Simulation summary

crystal & space group & functional & remark & net magnetic moment [μB per atom] \\
\hline
CaGa2Br5Cl & Pnma & r2SCAN+rVV10 & - & 0.0 \\
lithium copper cobalt oxide Li5Cu3Co2O10 & R-3m & r2SCAN+U & the magnetic order is undecided & 0.1 \\
Li4ZnSi2 & R-3m & r2SCAN+rVV10 & - & 0.0 \\
lithium barium copper arsenide LiBa2CuAs2 & P-6m2 & r2SCAN+rVV10 & - & 0.0 \\